First-principles data

hexagonal Sr3Zr4Zn10 (P-6m2) / r²SCAN+rVV10 / density: 5.48 g/cm³ / energy above competing phases: 12 meV/atom / cohesive energy: 3.05 eV/atom / states at Fermi level: 0.54 per eV per atom
monoclinic In3P3Se4S8 (C2) / HSE06+D3 / net magnetic moment: 0.00 μB per atom
tetragonal RbGe4Nb16Te16 (P4/m) / r²SCAN+rVV10 / density: 6.11 g/cm³ / energy above competing phases: -6 meV/atom / cohesive energy: 5.09 eV/atom / states at Fermi level: 0.11 per eV per atom
Ta4SnB4 (Immm) / r²SCAN / net magnetic moment: 0.00 μB per atom
rhombohedral Hf3WMo(PO4)6 (R3) / r²SCANh / largest atomic moment: 1.64 μB / magnetisation: 0.00 T / lead of parallel spins over the best other order: -64 meV per magnetic atom
trigonal barium zincate (BaZnO2) (P3_121) / HSE06 / calculated least direct gap: 4.00 eV / density: 5.79 g/cm³ / energy above competing phases: -16 meV/atom
rhombohedral Li6MgTe4 (R-3m), (01-15) slab / HSE06, as a correction to r²SCAN+rVV10 / ionisation energy by HSE06: 4.80 eV / electron affinity by HSE06: 1.88 eV
orthorhombic AgMnSn6O16 (Pmmm) / r²SCAN / shear modulus: 84 GPa / Young's modulus: 222 GPa
triclinic Ca16AuTi15O48 (P1) / r²SCANh / calculated band gap: 1.86 eV
orthorhombic La2NiP (Cmcm), (111) slab, spin polarization neglected / LDA / work function: 3.25 eV
tetragonal CuGaGeSiP4 (I-4), H in an interstitial position / the study of a defect (r²SCAN+rVV10, against HSE06's band edges) / defect's formation energy in mid-gap, under the growth that favours it: 1.88 eV
orthorhombic Al4Ge3O12 (P2_12_12) / a search for surface states (r²SCAN) (remark: may differ on a face or cut of like energy) / calculated part of the gap that surface states fill: 0.22 eV / calculated reach of filled surface states into the gap: 0.21 eV / calculated reach of empty surface states into the gap: 0.01 eV
monoclinic K2CuV2O6(O2) (P2_1) / r²SCAN+U (remark: the magnetic order is undecided) / largest atomic moment: 0.62 μB / magnetisation: 0.06 T / lead of parallel spins over the best other order: -1 meV per magnetic atom
monoclinic NiPt6Ga2 (C2/m) / r²SCAN / largest atomic moment: 1.04 μB / magnetisation: 0.00 T / size of the spin polarisation at Fermi level: 0.00 % / lead of parallel spins over the best other order: -22 meV per magnetic atom
rhombohedral cadmium orthosilicate (Cd2SiO4) (R-3) / HSE06 / calculated band gap: 3.45 eV
Lu2Hf2O7 (C2/m), (110) surface / r²SCAN / surface energy: 1.35 J/m²